Relaxed structures from a DFT study of C at the Σ5 (210)[001] symmetric tilt grain boundary in fcc Au

They can include metastable forms and reference structures, such as a clean host or a free molecule. Learned potentials proposed many of the starting structures, and made any amorphous part.

A slab (Au116C), relaxed in r2SCAN with the first 14 atoms held:
117
Lattice="8.249 0 0 0 9.2226 0 0 0 39.73" pbc="T T F"
Au 5.315 1.647 18.042
Au 1.077 1.665 17.986
Au 7.352 6.333 17.99
Au 7.306 3.704 18.808
Au 3.163 5.833 18.756
Au 1.633 8.233 18.85
Au 4.664 8.226 18.871
Au 1.645 3.607 19.847
Au 4.696 3.619 19.857
Au 7.263 8.276 19.896
Au 3.159 1.224 19.983
Au 7.235 1.705 20.655
Au 1.012 6.257 20.672
Au 5.258 6.273 20.717
C 2.438 8.535 6.269
Au 1.249 0.89 6.422
Au 1.159 7.232 7.085
Au 7.405 2.588 7.203
Au 3.129 2.764 7.172
Au 4.18 8.61 7.17
Au 7.126 8.97 7.7
Au 1.08 4.537 7.842
Au 5.291 4.344 7.914
Au 5.199 1.578 8.646
Au 7.244 6.277 8.592
Au 3.287 6.236 8.669
Au 1.145 1.758 9.013
Au 5.293 8.109 9.646
Au 1.102 8.201 9.733
Au 3.228 3.606 9.828
Au 7.321 3.643 9.835
Au 3.245 0.769 10.566
Au 7.267 0.81 10.622
Au 1.152 5.47 10.642
Au 5.274 5.456 10.647
Au 3.212 7.263 11.485
Au 5.258 2.639 11.575
Au 1.154 2.685 11.644
Au 7.328 7.257 11.559
Au 1.144 9.121 12.435
Au 5.255 9.095 12.44
Au 3.217 4.524 12.537
Au 7.307 4.528 12.536
Au 3.212 1.739 13.43
Au 7.315 1.749 13.397
Au 1.141 6.354 13.427
Au 5.26 6.352 13.451
Au 3.199 8.166 14.249
Au 7.319 8.168 14.325
Au 1.146 3.602 14.372
Au 5.252 3.594 14.378
Au 1.081 0.82 15.174
Au 5.311 0.811 15.203
Au 7.323 5.417 15.289
Au 3.201 5.483 15.339
Au 7.309 2.652 16.187
Au 3.214 2.756 16.239
Au 1.172 7.266 16.216
Au 5.226 7.272 16.249
Au 3.183 0.041 16.84
Au 7.321 9.059 17.135
Au 1.223 4.527 17.154
Au 5.162 4.563 17.186
Au 1.155 9.147 21.526
Au 7.26 4.435 21.584
Au 5.119 9.133 21.56
Au 3.145 4.647 21.864
Au 1.094 2.649 22.455
Au 5.169 2.648 22.479
Au 7.271 7.256 22.535
Au 3.123 7.361 22.499
Au 3.129 0.877 23.342
Au 7.268 0.812 23.379
Au 1.025 5.43 23.505
Au 5.256 5.435 23.521
Au 1.08 8.209 24.346
Au 5.194 8.206 24.348
Au 3.136 3.567 24.447
Au 7.264 3.557 24.383
Au 1.087 1.738 25.252
Au 5.192 1.738 25.254
Au 3.138 6.35 25.29
Au 7.269 6.356 25.348
Au 7.264 9.139 26.136
Au 3.141 9.128 26.175
Au 1.067 4.502 26.264
Au 5.219 4.502 26.267
Au 7.27 2.667 27.133
Au 1.105 7.275 27.126
Au 5.182 7.277 27.127
Au 3.144 2.675 27.174
Au 1.085 0.855 28.012
Au 5.207 0.853 28.008
Au 3.147 5.378 28.095
Au 7.27 5.373 28.153
Au 7.27 8.176 28.874
Au 3.143 8.187 28.996
Au 1.097 3.593 29.091
Au 5.199 3.591 29.092
Au 1.098 6.336 29.843
Au 5.19 6.335 29.843
Au 3.147 1.804 29.898
Au 7.273 1.821 29.875
Au 1.021 9.098 30.625
Au 5.267 9.1 30.621
Au 7.265 4.466 31.239
Au 1.786 4.396 31.821
Au 4.494 4.399 31.827
Au 3.141 6.893 31.917
Au 0.4 2.136 32.392
Au 5.878 2.135 32.382
Au 0.383 6.669 32.543
Au 5.898 6.668 32.544
Au 3.139 2.135 32.718
Au 7.264 9.02 32.833
Au 1.779 9.001 33.261
Au 4.499 9.001 33.256

A slab (Au116C), relaxed in r2SCAN with the first 14 atoms held:
117
Lattice="8.249 0 0 0 9.2226 0 0 0 39.73" pbc="T T F"
Au 5.315 1.647 18.042
Au 1.077 1.665 17.986
Au 7.352 6.333 17.99
Au 7.306 3.704 18.808
Au 3.163 5.833 18.756
Au 1.633 8.233 18.85
Au 4.664 8.226 18.871
Au 1.645 3.607 19.847
Au 4.696 3.619 19.857
Au 7.263 8.276 19.896
Au 3.159 1.224 19.983
Au 7.235 1.705 20.655
Au 1.012 6.257 20.672
Au 5.258 6.273 20.717
Au 1.143 0.806 6.393
Au 3.223 2.548 6.951
Au 7.322 2.558 6.958
C 5.275 2.791 6.973
Au 1.137 7.225 7.085
Au 1.147 4.437 7.711
Au 3.237 8.907 7.843
Au 7.294 8.905 7.837
Au 5.266 4.585 7.906
Au 5.268 1.424 8.642
Au 3.183 6.234 8.696
Au 7.349 6.229 8.696
Au 1.144 1.837 8.913
Au 5.268 8.004 9.594
Au 3.209 3.596 9.769
Au 7.33 3.597 9.786
Au 1.14 8.188 9.777
Au 3.24 0.793 10.61
Au 7.29 0.792 10.606
Au 1.143 5.417 10.677
Au 5.268 5.404 10.661
Au 5.261 2.621 11.531
Au 3.216 7.237 11.528
Au 7.316 7.243 11.539
Au 1.152 2.645 11.614
Au 5.267 9.073 12.432
Au 3.217 4.49 12.529
Au 7.315 4.499 12.531
Au 1.134 9.095 12.464
Au 3.218 1.718 13.416
Au 7.306 1.733 13.378
Au 1.137 6.336 13.444
Au 5.264 6.328 13.444
Au 3.21 8.158 14.26
Au 7.316 8.154 14.316
Au 1.146 3.589 14.358
Au 5.258 3.58 14.369
Au 1.079 0.815 15.176
Au 5.314 0.805 15.209
Au 7.316 5.407 15.293
Au 3.202 5.476 15.338
Au 7.311 2.647 16.181
Au 3.214 2.749 16.21
Au 1.172 7.26 16.222
Au 5.228 7.264 16.249
Au 3.183 0.04 16.843
Au 7.321 9.053 17.132
Au 1.222 4.519 17.155
Au 5.16 4.557 17.187
Au 1.154 9.149 21.53
Au 7.258 4.435 21.58
Au 5.12 9.131 21.56
Au 3.145 4.65 21.863
Au 5.172 2.648 22.477
Au 1.095 2.652 22.459
Au 7.274 7.256 22.537
Au 3.121 7.363 22.502
Au 3.131 0.879 23.343
Au 7.269 0.814 23.383
Au 1.026 5.431 23.505
Au 5.258 5.436 23.521
Au 5.199 8.207 24.349
Au 3.141 3.57 24.446
Au 7.268 3.559 24.383
Au 1.082 8.211 24.351
Au 1.091 1.739 25.254
Au 5.195 1.741 25.253
Au 3.142 6.352 25.293
Au 7.273 6.357 25.35
Au 7.267 9.142 26.14
Au 3.147 9.13 26.176
Au 1.072 4.504 26.266
Au 5.224 4.504 26.27
Au 7.276 2.67 27.134
Au 1.111 7.277 27.129
Au 5.188 7.279 27.129
Au 3.15 2.677 27.175
Au 1.091 0.857 28.014
Au 5.214 0.856 28.008
Au 3.153 5.38 28.099
Au 7.276 5.374 28.156
Au 7.277 8.179 28.876
Au 3.151 8.19 28.998
Au 1.105 3.595 29.096
Au 5.204 3.594 29.097
Au 1.104 6.338 29.846
Au 5.198 6.339 29.846
Au 3.154 1.804 29.9
Au 7.28 1.825 29.878
Au 1.03 9.101 30.628
Au 5.275 9.105 30.623
Au 7.278 4.473 31.24
Au 1.8 4.404 31.825
Au 4.509 4.407 31.834
Au 3.155 6.902 31.919
Au 0.414 2.143 32.39
Au 5.891 2.142 32.386
Au 0.397 6.677 32.547
Au 5.913 6.678 32.544
Au 3.153 2.144 32.721
Au 7.278 9.028 32.838
Au 1.793 9.01 33.264
Au 4.513 9.01 33.261

A slab (Au116C), relaxed in r2SCAN with the first 14 atoms held:
117
Lattice="8.249 0 0 0 9.2226 0 0 0 39.73" pbc="T T F"
Au 5.315 1.647 18.042
Au 1.077 1.665 17.986
Au 7.352 6.333 17.99
Au 7.306 3.704 18.808
Au 3.163 5.833 18.756
Au 1.633 8.233 18.85
Au 4.664 8.226 18.871
Au 1.645 3.607 19.847
Au 4.696 3.619 19.857
Au 7.263 8.276 19.896
Au 3.159 1.224 19.983
Au 7.235 1.705 20.655
Au 1.012 6.257 20.672
Au 5.258 6.273 20.717
Au 1.138 0.776 6.46
Au 3.118 2.595 7.165
Au 7.41 2.596 7.181
Au 1.137 7.253 7.163
Au 1.142 4.527 7.823
Au 3.288 8.945 7.82
Au 7.236 8.944 7.816
Au 5.264 4.26 7.871
Au 5.26 1.528 8.638
Au 3.327 6.206 8.557
Au 7.2 6.205 8.556
Au 1.143 1.771 9.036
Au 5.264 8.061 9.571
Au 3.207 3.626 9.798
Au 7.32 3.627 9.81
Au 1.134 8.195 9.794
Au 3.27 0.802 10.637
Au 7.252 0.805 10.632
Au 5.263 5.439 10.609
Au 1.137 5.47 10.642
Au 3.22 7.251 11.496
Au 7.301 7.257 11.512
Au 5.253 2.662 11.572
Au 1.146 2.698 11.654
Au 5.262 9.092 12.445
Au 3.217 4.528 12.525
Au 7.304 4.535 12.526
Au 1.129 9.126 12.459
Au 3.208 1.742 13.439
Au 7.306 1.761 13.399
Au 1.132 6.361 13.423
Au 5.259 6.353 13.429
Au 3.2 8.167 14.254
Au 7.314 8.169 14.313
Au 1.145 3.616 14.372
Au 5.252 3.603 14.383
Au 1.075 0.824 15.18
Au 5.31 0.816 15.209
Au 7.313 5.424 15.285
Au 3.2 5.488 15.329
Au 7.309 2.659 16.187
Au 3.213 2.756 16.229
Au 1.167 7.267 16.214
Au 5.228 7.273 16.242
Au 3.182 0.04 16.841
Au 7.321 9.059 17.134
Au 1.223 4.528 17.154
Au 5.16 4.566 17.186
Au 1.152 9.152 21.524
Au 7.259 4.429 21.582
Au 5.12 9.137 21.552
Au 3.145 4.632 21.873
Au 1.092 2.647 22.462
Au 5.173 2.644 22.486
Au 7.273 7.254 22.53
Au 3.12 7.359 22.471
Au 3.132 0.875 23.344
Au 7.267 0.811 23.387
Au 1.026 5.42 23.499
Au 5.258 5.426 23.516
Au 1.087 8.214 24.33
Au 5.192 8.211 24.329
Au 7.27 3.544 24.394
Au 3.141 3.546 24.469
Au 1.094 1.725 25.27
Au 5.194 1.726 25.277
Au 3.143 6.353 25.257
Au 7.273 6.355 25.32
Au 1.08 4.487 26.245
Au 3.144 9.136 26.177
Au 7.269 9.132 26.152
Au 5.217 4.485 26.251
Au 7.276 2.624 27.13
Au 1.095 7.286 27.086
Au 5.202 7.29 27.087
Au 3.153 2.639 27.252
Au 3.152 5.38 28.048
Au 1.123 0.838 28.076
Au 5.181 0.834 28.075
Au 7.276 5.379 28.088
Au 3.15 8.186 28.934
Au 7.276 8.21 28.924
Au 1.085 3.57 29.036
Au 5.224 3.57 29.039
Au 1.066 6.34 29.765
Au 5.237 6.338 29.766
Au 7.278 1.711 29.855
Au 3.153 1.955 30.203
Au 1.187 9.057 30.718
Au 5.112 9.055 30.719
Au 7.276 4.413 31.116
Au 1.806 4.398 31.698
Au 4.494 4.399 31.703
Au 3.152 6.952 31.72
Au 0.437 2.11 32.261
Au 5.854 2.105 32.252
Au 0.383 6.598 32.486
Au 5.922 6.594 32.487
Au 7.277 8.98 32.691
Au 3.146 2.378 33.064
Au 1.661 8.822 33.485
Au 4.652 8.815 33.496
C 3.159 0.716 34.117

A slab (Au115C), relaxed in r2SCAN with the first 14 atoms held:
116
Lattice="8.249 0 0 0 9.2226 0 0 0 39.73" pbc="T T F"
Au 5.315 1.647 18.042
Au 1.077 1.665 17.986
Au 7.352 6.333 17.99
Au 7.306 3.704 18.808
Au 3.163 5.833 18.756
Au 1.633 8.233 18.85
Au 4.664 8.226 18.871
Au 1.645 3.607 19.847
Au 4.696 3.619 19.857
Au 7.263 8.276 19.896
Au 3.159 1.224 19.983
Au 7.235 1.705 20.655
Au 1.012 6.257 20.672
Au 5.258 6.273 20.717
Au 1.033 0.597 6.456
Au 0.968 7.095 7.092
Au 3.275 8.476 7.099
Au 6.963 8.769 7.206
Au 7.312 2.449 7.312
C 5.069 9.017 7.717
Au 0.971 4.448 7.952
Au 5.351 4.377 7.998
Au 4.729 1.725 8.252
Au 3.201 6.126 8.594
Au 7.201 6.319 8.781
Au 1.247 1.768 8.91
Au 5.226 8.167 9.627
Au 3.213 3.589 9.698
Au 1.119 8.235 9.718
Au 7.313 3.58 9.881
Au 3.247 0.806 10.581
Au 7.303 0.808 10.609
Au 1.155 5.497 10.684
Au 5.218 5.45 10.687
Au 3.205 7.277 11.502
Au 7.299 7.28 11.545
Au 5.251 2.632 11.559
Au 1.172 2.675 11.602
Au 1.153 9.113 12.444
Au 5.263 9.102 12.434
Au 3.206 4.514 12.514
Au 7.314 4.529 12.533
Au 3.217 1.743 13.413
Au 7.317 1.759 13.384
Au 5.257 6.348 13.457
Au 1.14 6.351 13.451
Au 3.207 8.175 14.259
Au 7.321 8.177 14.305
Au 1.148 3.6 14.357
Au 5.251 3.607 14.375
Au 1.081 0.825 15.173
Au 5.313 0.822 15.206
Au 7.319 5.418 15.291
Au 3.199 5.488 15.351
Au 7.311 2.657 16.18
Au 3.214 2.756 16.216
Au 1.171 7.27 16.219
Au 5.232 7.28 16.243
Au 3.183 0.047 16.844
Au 7.323 9.059 17.128
Au 1.221 4.524 17.154
Au 5.163 4.565 17.192
Au 1.154 9.147 21.527
Au 7.26 4.435 21.58
Au 5.12 9.132 21.56
Au 3.145 4.649 21.864
Au 5.172 2.647 22.477
Au 1.094 2.651 22.457
Au 7.273 7.254 22.538
Au 3.125 7.363 22.5
Au 3.131 0.877 23.341
Au 7.27 0.812 23.382
Au 1.027 5.43 23.506
Au 5.258 5.434 23.521
Au 1.082 8.21 24.348
Au 3.139 3.568 24.445
Au 7.267 3.557 24.384
Au 5.197 8.207 24.35
Au 1.09 1.738 25.252
Au 5.195 1.738 25.252
Au 3.142 6.352 25.291
Au 7.273 6.355 25.351
Au 7.267 9.139 26.14
Au 3.144 9.128 26.176
Au 1.071 4.503 26.265
Au 5.223 4.503 26.267
Au 7.274 2.667 27.135
Au 1.109 7.276 27.128
Au 5.187 7.277 27.129
Au 3.149 2.675 27.175
Au 1.09 0.855 28.012
Au 5.212 0.853 28.008
Au 3.152 5.378 28.096
Au 7.274 5.372 28.157
Au 7.275 8.176 28.877
Au 3.15 8.188 28.998
Au 1.103 3.593 29.092
Au 5.204 3.592 29.095
Au 1.105 6.335 29.844
Au 5.196 6.336 29.845
Au 3.152 1.803 29.9
Au 7.279 1.821 29.875
Au 1.029 9.097 30.627
Au 5.273 9.101 30.623
Au 7.275 4.468 31.244
Au 1.797 4.398 31.821
Au 4.505 4.402 31.832
Au 3.152 6.896 31.915
Au 0.411 2.137 32.388
Au 5.888 2.135 32.382
Au 0.393 6.671 32.546
Au 5.909 6.671 32.545
Au 3.149 2.137 32.719
Au 7.275 9.022 32.836
Au 1.789 9.003 33.265
Au 4.51 9.004 33.26

A slab (Au115), relaxed in r2SCAN with the first 14 atoms held:
115
Lattice="8.249 0 0 0 9.2226 0 0 0 39.73" pbc="T T F"
Au 5.315 1.647 18.042
Au 1.077 1.665 17.986
Au 7.352 6.333 17.99
Au 7.306 3.704 18.808
Au 3.163 5.833 18.756
Au 1.633 8.233 18.85
Au 4.664 8.226 18.872
Au 1.645 3.607 19.847
Au 4.696 3.619 19.857
Au 7.263 8.276 19.896
Au 3.159 1.224 19.983
Au 7.234 1.705 20.655
Au 1.012 6.257 20.672
Au 5.258 6.273 20.717
Au 1.003 0.615 6.416
Au 7.391 2.534 7.216
Au 1.109 7.176 7.197
Au 1.083 4.505 7.946
Au 3.161 8.946 7.909
Au 7.144 8.979 7.897
Au 5.384 4.298 7.953
Au 3.338 6.152 8.535
Au 5.112 1.58 8.592
Au 7.204 6.285 8.708
Au 1.271 1.784 8.877
Au 3.253 3.556 9.632
Au 5.194 8.091 9.606
Au 7.358 3.579 9.844
Au 1.075 8.203 9.815
Au 3.243 0.811 10.64
Au 7.264 0.82 10.642
Au 5.222 5.428 10.638
Au 1.18 5.454 10.679
Au 3.202 7.266 11.515
Au 7.275 7.258 11.536
Au 1.176 2.676 11.584
Au 5.25 2.666 11.56
Au 3.214 4.509 12.506
Au 7.309 4.529 12.52
Au 1.127 9.124 12.477
Au 5.25 9.105 12.457
Au 3.204 1.745 13.423
Au 7.314 1.765 13.388
Au 1.133 6.359 13.429
Au 5.253 6.35 13.435
Au 3.2 8.169 14.281
Au 7.311 8.173 14.317
Au 1.143 3.609 14.35
Au 5.253 3.607 14.377
Au 1.075 0.831 15.186
Au 5.31 0.824 15.213
Au 7.317 5.422 15.281
Au 3.198 5.486 15.333
Au 7.31 2.663 16.181
Au 3.211 2.759 16.205
Au 1.168 7.267 16.218
Au 5.228 7.272 16.243
Au 3.183 0.053 16.851
Au 7.32 9.058 17.133
Au 1.223 4.526 17.153
Au 5.161 4.562 17.187
Au 1.153 9.146 21.53
Au 7.26 4.433 21.583
Au 5.12 9.129 21.56
Au 3.146 4.646 21.865
Au 1.095 2.647 22.456
Au 5.173 2.645 22.479
Au 7.274 7.25 22.537
Au 3.122 7.36 22.497
Au 3.131 0.874 23.341
Au 7.268 0.807 23.379
Au 1.026 5.425 23.505
Au 5.258 5.43 23.52
Au 5.196 8.2 24.346
Au 3.139 3.561 24.445
Au 7.268 3.55 24.385
Au 1.081 8.203 24.351
Au 1.089 1.73 25.251
Au 5.195 1.732 25.253
Au 3.142 6.343 25.29
Au 7.272 6.348 25.351
Au 7.266 9.132 26.137
Au 3.145 9.12 26.174
Au 1.071 4.495 26.264
Au 5.223 4.495 26.267
Au 7.273 2.659 27.134
Au 1.109 7.266 27.128
Au 5.186 7.269 27.127
Au 3.147 2.667 27.174
Au 1.089 0.846 28.01
Au 5.21 0.844 28.007
Au 3.151 5.368 28.096
Au 7.273 5.363 28.159
Au 7.274 8.165 28.875
Au 3.149 8.177 28.996
Au 1.101 3.583 29.09
Au 5.203 3.582 29.092
Au 1.106 6.325 29.845
Au 5.193 6.325 29.845
Au 3.151 1.793 29.898
Au 7.276 1.811 29.874
Au 1.027 9.087 30.622
Au 5.272 9.089 30.621
Au 7.277 4.452 31.242
Au 1.799 4.38 31.818
Au 4.508 4.384 31.831
Au 3.154 6.876 31.923
Au 0.413 2.121 32.387
Au 5.891 2.12 32.387
Au 0.395 6.652 32.546
Au 5.912 6.654 32.544
Au 3.152 2.12 32.718
Au 7.277 9.004 32.831
Au 1.791 8.986 33.258
Au 4.512 8.986 33.258

A slab (Au115), relaxed in r2SCAN with the first 14 atoms held:
115
Lattice="8.249 0 0 0 9.2226 0 0 0 39.73" pbc="T T F"
Au 5.315 1.647 18.042
Au 1.077 1.665 17.986
Au 7.352 6.333 17.99
Au 7.306 3.704 18.808
Au 3.163 5.833 18.756
Au 1.633 8.233 18.85
Au 4.664 8.226 18.871
Au 1.645 3.607 19.847
Au 4.696 3.619 19.857
Au 7.263 8.276 19.896
Au 3.159 1.224 19.983
Au 7.235 1.705 20.655
Au 1.012 6.257 20.672
Au 5.258 6.273 20.717
Au 1.006 0.607 6.414
Au 7.395 2.528 7.214
Au 1.112 7.17 7.198
Au 5.388 4.291 7.95
Au 1.087 4.499 7.944
Au 3.164 8.941 7.909
Au 7.148 8.972 7.897
Au 3.344 6.146 8.531
Au 5.117 1.574 8.594
Au 7.207 6.278 8.707
Au 1.274 1.778 8.875
Au 3.257 3.551 9.63
Au 5.197 8.086 9.604
Au 7.361 3.573 9.841
Au 1.078 8.196 9.815
Au 3.245 0.805 10.639
Au 7.267 0.814 10.641
Au 5.225 5.422 10.636
Au 1.183 5.448 10.678
Au 3.205 7.261 11.514
Au 7.277 7.253 11.534
Au 1.179 2.671 11.582
Au 5.252 2.661 11.559
Au 3.216 4.504 12.504
Au 7.311 4.524 12.518
Au 1.129 9.119 12.478
Au 5.252 9.101 12.456
Au 3.206 1.741 13.422
Au 7.315 1.762 13.387
Au 5.255 6.347 13.434
Au 1.134 6.356 13.429
Au 1.144 3.607 14.349
Au 3.201 8.166 14.28
Au 7.312 8.17 14.316
Au 5.254 3.604 14.376
Au 1.075 0.829 15.186
Au 5.311 0.822 15.212
Au 7.318 5.42 15.281
Au 3.199 5.484 15.331
Au 7.31 2.662 16.181
Au 3.211 2.757 16.204
Au 1.168 7.265 16.219
Au 5.229 7.27 16.243
Au 3.184 0.052 16.851
Au 7.32 9.057 17.133
Au 1.224 4.525 17.152
Au 5.16 4.561 17.186
Au 1.152 9.148 21.53
Au 7.261 4.434 21.584
Au 5.121 9.132 21.56
Au 3.146 4.649 21.864
Au 5.173 2.65 22.479
Au 1.096 2.652 22.457
Au 7.274 7.254 22.537
Au 3.123 7.364 22.497
Au 3.132 0.881 23.34
Au 7.269 0.814 23.379
Au 1.028 5.433 23.506
Au 5.258 5.437 23.52
Au 5.197 8.21 24.346
Au 3.14 3.571 24.446
Au 7.269 3.56 24.386
Au 1.083 8.212 24.351
Au 1.091 1.742 25.251
Au 5.196 1.744 25.253
Au 3.144 6.355 25.291
Au 7.274 6.36 25.351
Au 7.267 9.146 26.136
Au 3.146 9.135 26.174
Au 1.073 4.509 26.266
Au 5.224 4.509 26.268
Au 7.275 2.675 27.134
Au 1.111 7.282 27.128
Au 5.188 7.285 27.127
Au 3.149 2.684 27.175
Au 1.091 0.864 28.01
Au 5.212 0.862 28.007
Au 3.154 5.386 28.099
Au 7.275 5.38 28.158
Au 7.277 8.185 28.873
Au 3.151 8.196 28.996
Au 1.104 3.603 29.094
Au 5.203 3.601 29.096
Au 1.105 6.346 29.844
Au 5.198 6.347 29.845
Au 3.153 1.811 29.899
Au 7.278 1.832 29.873
Au 1.029 9.109 30.623
Au 5.275 9.111 30.621
Au 7.277 4.481 31.241
Au 1.799 4.411 31.823
Au 4.508 4.415 31.835
Au 3.154 6.907 31.92
Au 5.891 2.15 32.383
Au 0.414 2.15 32.384
Au 0.395 6.684 32.545
Au 5.911 6.685 32.545
Au 3.152 2.151 32.719
Au 7.277 9.035 32.83
Au 1.791 9.017 33.259
Au 4.512 9.018 33.258

A slab (Au116), relaxed in r2SCAN with the first 14 atoms held:
116
Lattice="8.249 0 0 0 9.2226 0 0 0 39.73" pbc="T T F"
Au 5.315 1.647 18.042
Au 1.077 1.665 17.986
Au 7.352 6.333 17.99
Au 7.306 3.704 18.808
Au 3.163 5.833 18.756
Au 1.633 8.233 18.85
Au 4.664 8.226 18.871
Au 1.645 3.607 19.847
Au 4.696 3.619 19.857
Au 7.263 8.276 19.896
Au 3.159 1.224 19.983
Au 7.235 1.705 20.655
Au 1.012 6.257 20.672
Au 5.258 6.273 20.717
Au 1.138 0.787 6.456
Au 3.118 2.605 7.163
Au 7.409 2.607 7.178
Au 1.136 7.263 7.162
Au 1.142 4.537 7.82
Au 3.286 8.957 7.822
Au 7.237 8.955 7.814
Au 5.264 4.27 7.871
Au 5.26 1.538 8.637
Au 3.326 6.216 8.558
Au 7.2 6.214 8.554
Au 1.143 1.779 9.034
Au 5.265 8.07 9.569
Au 3.207 3.634 9.796
Au 7.32 3.635 9.808
Au 1.135 8.203 9.794
Au 3.269 0.811 10.637
Au 7.252 0.812 10.629
Au 5.262 5.448 10.608
Au 1.137 5.477 10.641
Au 3.22 7.258 11.497
Au 7.301 7.264 11.51
Au 5.253 2.67 11.572
Au 1.145 2.705 11.652
Au 5.262 9.099 12.444
Au 3.216 4.534 12.525
Au 7.303 4.541 12.524
Au 1.127 9.132 12.459
Au 3.207 1.747 13.437
Au 7.306 1.764 13.398
Au 1.131 6.366 13.423
Au 5.259 6.358 13.429
Au 3.2 8.172 14.255
Au 7.314 8.172 14.311
Au 1.144 3.619 14.371
Au 5.252 3.606 14.383
Au 1.075 0.827 15.18
Au 5.309 0.818 15.209
Au 7.312 5.425 15.285
Au 3.2 5.49 15.33
Au 7.309 2.659 16.186
Au 3.212 2.758 16.227
Au 1.168 7.268 16.214
Au 5.228 7.273 16.241
Au 3.182 0.042 16.843
Au 7.319 9.058 17.132
Au 1.222 4.529 17.155
Au 5.16 4.565 17.186
Au 1.154 9.148 21.529
Au 7.261 4.435 21.582
Au 5.121 9.133 21.559
Au 3.146 4.648 21.864
Au 1.096 2.651 22.455
Au 5.172 2.65 22.479
Au 7.273 7.255 22.537
Au 3.123 7.363 22.499
Au 3.132 0.88 23.34
Au 7.269 0.815 23.38
Au 1.027 5.433 23.505
Au 5.258 5.437 23.521
Au 5.197 8.209 24.348
Au 3.14 3.571 24.448
Au 7.269 3.56 24.384
Au 1.083 8.213 24.35
Au 1.091 1.742 25.251
Au 5.197 1.743 25.253
Au 3.143 6.355 25.291
Au 7.274 6.36 25.349
Au 7.267 9.145 26.138
Au 3.147 9.134 26.174
Au 1.073 4.508 26.265
Au 5.225 4.508 26.268
Au 7.276 2.673 27.134
Au 1.111 7.281 27.128
Au 5.188 7.283 27.128
Au 3.15 2.681 27.175
Au 1.091 0.862 28.011
Au 5.213 0.86 28.008
Au 3.154 5.384 28.097
Au 7.276 5.379 28.156
Au 7.277 8.184 28.876
Au 3.152 8.195 28.995
Au 1.104 3.601 29.093
Au 5.205 3.599 29.095
Au 1.106 6.344 29.844
Au 5.198 6.344 29.845
Au 3.154 1.81 29.899
Au 7.279 1.829 29.875
Au 1.031 9.106 30.625
Au 5.275 9.109 30.622
Au 7.28 4.478 31.24
Au 1.802 4.408 31.82
Au 4.511 4.412 31.834
Au 3.156 6.905 31.919
Au 0.416 2.147 32.384
Au 5.893 2.147 32.383
Au 0.398 6.681 32.545
Au 5.914 6.682 32.544
Au 3.155 2.147 32.719
Au 7.279 9.032 32.833
Au 1.793 9.015 33.261
Au 4.514 9.014 33.26

A slab (Au116C), relaxed in r2SCAN with the first 14 atoms held:
117
Lattice="8.249 0 0 0 9.2226 0 0 0 39.73" pbc="T T F"
Au 5.315 1.647 18.042
Au 1.077 1.665 17.986
Au 7.352 6.333 17.99
Au 7.306 3.704 18.808
Au 3.163 5.833 18.756
Au 1.633 8.233 18.85
Au 4.664 8.226 18.871
Au 1.645 3.607 19.847
Au 4.696 3.619 19.857
Au 7.263 8.276 19.896
Au 3.159 1.224 19.983
Au 7.235 1.705 20.655
Au 1.012 6.257 20.672
Au 5.258 6.273 20.717
Au 1.352 0.786 6.478
Au 3.506 8.471 7.03
Au 3.01 2.915 7.14
Au 1.106 7.268 7.065
Au 7.184 8.896 7.088
Au 7.457 2.542 7.188
C 5.3 8.981 7.685
Au 0.967 4.596 7.804
Au 5.326 4.359 7.892
Au 5.094 1.643 8.482
Au 3.221 6.144 8.605
Au 7.216 6.329 8.643
Au 1.171 1.773 9.033
Au 5.243 8.114 9.593
Au 1.117 8.214 9.737
Au 3.246 3.61 9.845
Au 7.306 3.634 9.813
Au 3.261 0.792 10.598
Au 7.262 0.813 10.578
Au 1.142 5.487 10.649
Au 5.261 5.469 10.652
Au 3.211 7.261 11.495
Au 7.307 7.277 11.525
Au 5.277 2.643 11.581
Au 1.144 2.698 11.647
Au 1.139 9.124 12.431
Au 5.266 9.092 12.434
Au 3.217 4.526 12.54
Au 7.315 4.534 12.521
Au 3.217 1.739 13.427
Au 7.311 1.75 13.392
Au 1.133 6.352 13.436
Au 5.264 6.349 13.451
Au 3.2 8.169 14.243
Au 7.323 8.171 14.301
Au 1.147 3.604 14.37
Au 5.259 3.603 14.383
Au 1.082 0.821 15.17
Au 5.314 0.815 15.209
Au 7.319 5.42 15.293
Au 3.2 5.487 15.343
Au 7.313 2.654 16.184
Au 3.218 2.755 16.231
Au 1.172 7.266 16.217
Au 5.231 7.278 16.242
Au 3.181 0.038 16.839
Au 7.325 9.057 17.127
Au 1.222 4.524 17.153
Au 5.163 4.567 17.191
Au 1.154 9.147 21.527
Au 7.259 4.435 21.581
Au 5.12 9.133 21.56
Au 3.145 4.649 21.864
Au 5.171 2.649 22.478
Au 1.094 2.651 22.455
Au 7.272 7.256 22.537
Au 3.124 7.363 22.499
Au 3.131 0.878 23.342
Au 7.27 0.814 23.382
Au 1.026 5.432 23.505
Au 5.258 5.435 23.521
Au 1.082 8.212 24.348
Au 5.197 8.208 24.35
Au 3.139 3.569 24.447
Au 7.268 3.558 24.383
Au 1.091 1.74 25.252
Au 5.195 1.739 25.253
Au 3.142 6.353 25.291
Au 7.273 6.358 25.35
Au 7.267 9.141 26.14
Au 3.144 9.13 26.177
Au 1.071 4.505 26.264
Au 5.223 4.504 26.268
Au 7.274 2.668 27.134
Au 1.11 7.278 27.128
Au 5.187 7.278 27.129
Au 3.15 2.676 27.175
Au 1.091 0.856 28.013
Au 5.212 0.854 28.009
Au 3.152 5.379 28.096
Au 7.275 5.373 28.155
Au 7.276 8.178 28.877
Au 3.15 8.189 28.998
Au 1.103 3.594 29.091
Au 5.204 3.593 29.095
Au 1.105 6.337 29.844
Au 5.197 6.337 29.845
Au 3.153 1.804 29.9
Au 7.279 1.822 29.875
Au 1.029 9.098 30.628
Au 5.274 9.101 30.625
Au 7.275 4.47 31.239
Au 1.796 4.4 31.821
Au 4.505 4.403 31.832
Au 3.151 6.898 31.916
Au 0.411 2.138 32.387
Au 5.888 2.137 32.382
Au 0.393 6.673 32.545
Au 5.909 6.673 32.545
Au 3.149 2.138 32.718
Au 7.274 9.024 32.84
Au 1.789 9.005 33.266
Au 4.509 9.005 33.262
